crystal  space group  system  method  remark  result
CdS:Br (wurtzite, P63mc) with Br_S on 6.25% of the S sublattice, 1.2×10²¹ cm⁻³  -  periodic dopant array, charge state q = 0, cell fixed to the undoped r2SCAN+rVV10 lattice, no SOC  HSE06 on r2SCAN geometries  not checked against measurements  Fermi level position above the CBM 1.393 eV
t-Hf0.5Zr0.5O2 (100) slab in vacuum (P42/nmc, 8 cation layers)  -  indexing cell 3.6 × 3.6 × 5.2 Å, Hf–Zr alternating-plane order, faces terminated with 1 × (2 N in place of 3 O) each per 37 Å² cell  r2SCAN+rVV10  not checked against measurements; it may have no barrier to the lower form; only metastable  interlayer spacing between cation layers 7 and 8 (numbered from the surface with the higher vacuum level) 1.389 Å
gas-phase dissociative electron attachment e⁻ + Ni(allyl)(hfac) → Ni(hfac)⁻ + allyl  -  hfac: hexafluoroacetylacetonato  B2GP-PLYP-D3(BJ)//ωB97X-D3(BJ)  not checked against measurements; the double hybrid and the other functionals disagree; a ground state's spin is unsure; spin-contaminated; an electronic state is unsure  thermochemical threshold at 0 K 2.11 eV
tantalum phosphide (TaP)  No. 109  freestanding 0.57-nm-thick (001)-oriented thin film, asymmetric slab of 4 atomic layers, ordered H adlayer (9 atoms/nm²) on the Ta-terminated top surface  r2SCAN meta-GGA  this method missed its lab check on elements' work functions; the relaxation wasn't fully converged; magnetic here, unlike the bulk, perhaps spuriously  (Φ_top + Φ_bottom)/2 5.34 eV
gas-phase reaction Ru(C2H5)Cp(CO)2 + Si(CH3)(OSiH3)3 → Ru(CH3)Cp(CO)2 + Si(OSiH3)3(CH2CH3)  -  second reactant: a molecular model of a methyl; surface modeled: a low-k organosilicate  r2SCAN-D4//ωB97X-D3(BJ)  not checked against measurements  reaction enthalpy ΔH_r (298 K) 8.3 kJ/mol
4H-silicon carbide  -  F interstitial adjacent to Ga substituting for Si, 4H polytype, charge -1, spin 1/2, on the hexagonal site of Si, about C1 symmetry, nucleus: C with 4 Si at 1.88 to 1.89 Å, 2.81 Å from the atom with the most spin  PBEsol on HSE06 geometries  this charge is never the stable one  isotropic ¹³C hyperfine coupling constant 17.6 MHz; ¹³C anisotropic hyperfine parameter b (A∥ = a + 2b) 6.00 MHz; Voronoi spin population of the atom 0.058 electrons
the gas-phase dissociation TiCl3(dmae) → TiCl3 + dmae  -  dmae: 2-dimethylaminoethoxo  PBE0-D3(BJ)//ωB97X-D3(BJ)  not checked against measurements  bond dissociation energy at 0 K 4.18 eV
amorphous In-Zn-O with In:Zn = 2:1  -  O atom (bonded to 3 In; 3.30 Å from the defect) at an O vacancy holding one H (charge -1; as H on metal; the missing O was bonded to 3 In; nearest metals In at 1.8 Å, In at 2.1 Å, In at 2.7 Å, In at 3.5 Å and In at 3.6 Å)  LAK on r2SCAN geometries  such values missed their lab check; a learned potential made the glass; it may ionize in a larger cell; metals trap two of the electrons, and in HSE06 such forms are almost never as stable as charge +1  ¹⁷O NMR quadrupolar coupling parameter C_Q 5.45 MHz